DFT results

formula & case & method & remark & result \\
\hline
gas-phase dissociation In(EtCp)Me2 → In(EtCp)Me + CH3 & - & r2SCAN-D4//ωB97X-D3(BJ) & not checked against measurements & bond dissociation energy at 0 K 2.24 eV \\
Sn(NMe2)4 adsorbed on Si(100)-(2×1), with one H on each dimer atom & coverage 0.85 per nm², intact & r2SCAN+rVV10 & at best metastable, as a reacted form is lower in r2SCAN+rVV10 & shortest nonbonded distance from adsorbate N to surface H 2.68 Å \\